DFT results

- tetragonal BaMoO4: TASK excess of the minimum direct energy gap over Eg (DFT, TASK functional) 0.00 eV
- monoclinic In(TeO3)F (space group P2_1/m): TASK excess of the minimum direct energy gap over Eg (DFT, TASK functional) 0.06 eV
- orthorhombic AsO2 (space group Pnma): TASK excess of the minimum direct energy gap over Eg (DFT, TASK functional) 0.17 eV
- kesterite-type Cu2ZnSiTe4: TASK excess of the minimum direct energy gap over Eg (DFT, TASK functional) 0.21 eV
- orthorhombic perovskite NdScO3: TASK (remark: 4f levels left out) excess of the minimum direct energy gap over Eg (DFT, TASK functional) 0.00 eV
- Ag2MgGeO4 (space group I-4): TASK excess of the minimum direct energy gap over Eg (DFT, TASK functional) 0.17 eV
- tetragonal Li2(BF4)F (space group I4_1/amd): TASK excess of the minimum direct energy gap over Eg (DFT, TASK functional) 0.06 eV
- trigonal AlGeO3 (space group P-31m): TASK excess of the minimum direct energy gap over Eg (DFT, TASK functional) 0.00 eV